Calculations on the etch reaction ScF3(s) + NH3(g) → ScF2(NH2)(g) + HF(g) of ScF₃ (bulk) (space group Pm-3m) with RPBE//r2SCAN+rVV10 (remark: only r2SCAN+rVV10 has a lab check's verdict) yield an overall reaction energy, normalized per atom removed of 3.74 eV. With ωB97M-V//r2SCAN+rVV10, we obtain for the reaction Sn* + 4 F* + CF3COOH(g) → Sn vacancy + SnF3(CF3COO)(g) + HF(g) at a top Sn atom (originally bonded to 5 O and 1 F) on rutile SnO₂(110) fluorinated to a coverage of 9.3 F atoms/nm² (surface area of 1.29 nm² per cell) (remark: r2SCAN+rVV10 missed its lab check on which materials etch; sensitive to the slab's thickness) an overall reaction energy, normalized per atom removed of 5.97 eV. With RPBE//r2SCAN+rVV10, we obtain for the reaction Sn* + 4 F* + 2 Hacnac(g) → Sn vacancy + SnF2(acnac)2(g) + 2 HF(g) (acnac = 4-iminopent-2-en-2-olate) at a top Sn atom (originally bonded to 6 F) on SnF₄(001) (surface area of 1.65 nm² per cell) (remark: r2SCAN+rVV10 missed its lab check on which materials etch) an overall reaction energy, normalized per atom removed of 1.18 eV. With r2SCAN+rVV10, we obtain for the reaction Cu* + Cl* + Hacac(g) → Cu vacancy + Cu(acac)(g) + HCl(g) at a top Cu atom (originally bonded to 3 Cl) on CuCl(110) (surface area of 1.60 nm² per cell) (remark: this method missed its lab check on which materials etch; the whole slab distorted, so it may not be the real surface) an overall reaction energy, normalized per atom removed of 3.10 eV. Calculations on the etch reaction NiO(s) + 2 HCl(g) + NH3(g) → NiCl2(NH3)(g) + H2O(g) of NiO (bulk) (space group Fm-3m) with r2SCAN+rVV10 yield an overall reaction energy, normalized per atom removed of -0.21 eV. Calculations on the reaction Ca* + 2 F* + C2H6(g) → Ca vacancy + CaF(C2H5)(g) + HF(g) at a top Ca atom (originally bonded to 7 F) on CaF₂(111) (surface area of 1.52 nm² per cell) with r2SCAN+rVV10 (remark: this method missed its lab check on which materials etch) yield an overall reaction energy, normalized per atom removed of 9.46 eV. With rev-vdW-DF2//r2SCAN+rVV10, we obtain for the reaction Ga* + 3 F* + 2 HNMe2(g) → Ga vacancy + GaF(NMe2)2(g) + 2 HF(g) at a top Ga atom (originally bonded to 6 F) on six-coordinated surface site of GaF₃(011̄2) (surface area of 2.01 nm² per cell) (remark: r2SCAN+rVV10 missed its lab check on which materials etch) an overall reaction energy, normalized per atom removed of 4.31 eV. With RPBE//r2SCAN+rVV10, we obtain for the reaction Zr* + 4 F* + NH3(g) → Zr vacancy + ZrF4(NH3)(g) at a top Zr atom (originally bonded to 6 F; already out on the surface, 6.4 Å from its lattice site) on m-ZrO₂(1̄11) fluorinated to 18.0 F per nm² (after surface restructuring, in a cell of 1.33 nm²) (remark: not checked against measurements; the surface has many rebuilt forms, and lower ones may exist; the surface is metastable, as it has a lower form) an overall reaction energy, normalized per atom removed of 0.22 eV. With RPBE//r2SCAN+rVV10, we obtain for the reaction Zn* + 2 F* + 2 CF3COOH(g) → Zn vacancy + Zn(CF3COO)2(g) + 2 HF(g) at a top Zn atom (originally bonded to 5 F) on ZnF₂(110) (surface area of 1.65 nm² per cell) (remark: r2SCAN+rVV10 missed its lab check on which materials etch) an overall reaction energy, normalized per atom removed of 1.68 eV. Calculations on the etch reaction NiF2(s) + 2 H2(g) → NiH2(g) + 2 HF(g) of NiF₂ (bulk) (space group P42/mnm) with r2SCAN+rVV10 (remark: another spin state is close in energy) yield an overall reaction energy, normalized per atom removed of 5.49 eV. Calculations on the reaction Al* + 3 F* + TMEDA(g) → Al vacancy + AlF3(TMEDA)(g) (TMEDA = tetramethylethylenediamine) at a top Al atom (originally bonded to 5 F) on amorphous-state AlF₃ (surface area of 1.39 nm² per cell) with rev-vdW-DF2//r2SCAN+rVV10 (remark: not checked against measurements; one site of one small amorphous model) yield an overall reaction energy, normalized per atom removed of 1.69 eV. Calculations on the reaction Ni* + 2 Cl* + 2 C2H6(g) → Ni(C2H5)2(g) + 2 HCl(g) at the added Ni atom (originally bonded to 4 Cl) on NiCl₂(101̄4) surface with one added formula unit of NiCl₂ (surface area of 1.44 nm² per cell) with ωB97M-V//r2SCAN+rVV10 (remark: r2SCAN+rVV10 missed its lab check on which materials etch) yield an overall reaction energy, normalized per atom removed of 4.87 eV. Calculations on the etch reaction SrF2(s) + 2 HI(g) → SrI2(g) + 2 HF(g) of bulk SrF2 (space group Fm-3m) with ωB97M-V//r2SCAN+rVV10 (remark: only r2SCAN+rVV10 has a lab check's verdict) yield an overall reaction energy, normalized per atom removed of 3.75 eV. Calculations on the reaction Y* + 3 CF3COOH(g) → Y vacancy holding 3 H + Y(CF3COO)3(g) at a top Y atom (originally bonded to 5 O) on Y₂O₃ (bixbyite), (111) surface, no adsorbates (surface area of 1.94 nm² per cell) with rev-vdW-DF2//r2SCAN+rVV10 (remark: r2SCAN+rVV10 missed its lab check on which materials etch) yield an overall reaction energy, normalized per atom removed of -0.85 eV. With r2SCAN+rVV10, we obtain for the etch reaction CaO(s) + 2 HCl(g) + CO(g) → CaCl2(CO)(g) + H2O(g) of CaO (bulk) (space group Fm-3m) an overall reaction energy, normalized per atom removed of 0.55 eV. Calculations on the reaction Ba* + 2 F* + H2(g) → Ba vacancy + BaHF(g) + HF(g) at a top Ba atom (originally bonded to 7 F) on BaF₂(111) (surface area of 1.48 nm² per cell) with HSE06-D3(BJ)//r2SCAN+rVV10 (remark: r2SCAN+rVV10 missed its lab check on which materials etch) yield an overall reaction energy, normalized per atom removed of 8.09 eV. Calculations on the etch reaction AgCl(s) + TMEDA(g) → AgCl(TMEDA)(g) (TMEDA = tetramethylethylenediamine) of bulk AgCl (space group Fm-3m) with rev-vdW-DF2//r2SCAN+rVV10 (remark: only r2SCAN+rVV10 has a lab check's verdict) yield an overall reaction energy, normalized per atom removed of 0.47 eV. With RPBE//r2SCAN+rVV10, we obtain for the etch reaction 1/2 Ga2O3(s) + 3 iPrOH(g) → Ga(OiPr)3(g) + 1.5 H2O(g) of Ga₂O₃ (bulk) (space group C2/m) (remark: only r2SCAN+rVV10 has a lab check's verdict) an overall reaction energy, normalized per atom removed of 1.05 eV. With r2SCAN+rVV10, we obtain for the etch reaction LiF(s) + H2O(g) → Li(OH)(g) + HF(g) of LiF (bulk) (space group Fm-3m) an overall reaction energy, normalized per atom removed of 3.79 eV. With RPBE//r2SCAN+rVV10, we obtain for the etch reaction MnCl2(s) + 2 CNCH3(g) → MnCl2(CNCH3)2(g) of MnCl₂ (bulk) (space group R-3m) (remark: only r2SCAN+rVV10 has a lab check's verdict) an overall reaction energy, normalized per atom removed of -0.53 eV. With r2SCAN+rVV10, we obtain for the reaction In* + 3 F* + 2 iPrOH(g) → In vacancy + InF(OiPr)2(g) + 2 HF(g) at a top In atom (originally bonded to 3 O and 3 F) on fluorinated bixbyite In2O3(111), with 3.4 F per nm² (1.78 nm² cell) (remark: this method missed its lab check on which materials etch) an overall reaction energy, normalized per atom removed of 7.06 eV. With r2SCAN+rVV10, we obtain for the reaction Al* + 3 F* + CH3SH(g) → Al vacancy + AlF2(SCH3)(g) + HF(g) at a top Al atom (originally bonded to 3 O and 3 F) on fluorinated α-phase Al₂O₃(0001) with 15.3 F per square nanometre (surface area of 1.37 nm² per cell) (remark: this method missed its lab check on which materials etch) an overall reaction energy, normalized per atom removed of 5.58 eV. With HSE06-D3(BJ)//r2SCAN+rVV10, we obtain for the etch reaction MgF2(s) + H2O(g) → MgF(OH)(g) + HF(g) of bulk MgF2 (space group P42/mnm) (remark: only r2SCAN+rVV10 has a lab check's verdict) an overall reaction energy, normalized per atom removed of 4.88 eV. Calculations on the reaction La* + 3 Cl* + Hacnac(g) → La vacancy + LaCl2(acnac)(g) + HCl(g) (acnac = 4-iminopent-2-en-2-olate) at a top La atom (originally bonded to 8 Cl) on LaCl3(10-10) (1.96 nm² cell) with ωB97M-V//r2SCAN+rVV10 (remark: r2SCAN+rVV10 missed its lab check on which materials etch) yield an overall reaction energy, normalized per atom removed of 5.09 eV.